Simulation summary

formula, space group, case, theory, quasiparticle renormalization factor Z at EF from G₀W₀ on top of r²SCAN, reduction in band dispersion at EF by G₀W₀ corrections to r²SCAN [%], occupied bandwidth from G₀W₀ on top of r²SCAN [eV]
HfCoGa5, P4/mmm, start: r²SCAN, G0W0 from r²SCAN, 0.71, 16, 12.41